{"formula": "Sr4Cu2WMoO12", "sg": "P4/m, tetragonal", "xc": "r2SCAN meta-GGA", "mean electron effective mass [electron masses]": 1.50}
{"formula": "Na2CaZnAs2", "sg": "Pmc21, orthorhombic", "xc": "r2SCAN meta-GGA", "mean electron effective mass [electron masses]": 0.11}
{"formula": "AgPdSbO4", "sg": "Imma, orthorhombic", "xc": "r2SCAN meta-GGA", "mean electron effective mass [electron masses]": 0.39}
{"formula": "Ca3MgTe4", "sg": "Cmmm", "xc": "r2SCAN+rVV10", "mean electron effective mass [electron masses]": 0.41}
{"formula": "C2H8Cl3MnN", "sg": "P21/c", "xc": "r2SCAN+rVV10", "mean electron effective mass [electron masses]": 46.00}
{"formula": "SrNiPuO6", "sg": "C2/c, monoclinic", "xc": "r2SCAN+U", "mean electron effective mass [electron masses]": 23.00}
{"formula": "Sr3Al2NpO9", "sg": "P-3m1, trigonal", "xc": "r2SCAN meta-GGA", "mean electron effective mass [electron masses]": 25.00}
{"formula": "RbBi(SeO4)2", "sg": "P-3", "xc": "r2SCAN meta-GGA", "mean electron effective mass [electron masses]": 0.67}